compound	space group	method	result
CaCO3·5H2O	Cc, no. 9	r2SCAN+rVV10	shear modulus 12 GPa; Young's modulus 30 GPa
La2CoSb3	P-1, no. 2	r2SCAN+rVV10	volumetric mass density 6.79 g/cc; formation energy ΔEcp relative to the most competing phases 245 meV atom⁻¹; cohesive energy (E_coh) 4.44 eV atom⁻¹; total DOS at the Fermi energy 0.16 per eV per atom
CaSiAs2S6	P21	DFT-r2SCAN	volume 25 Å³/atom
HfMoCo5Zn2Sn	C2/m, no. 12	DFT-r2SCAN	formation energy per atom -0.1 eV atom⁻¹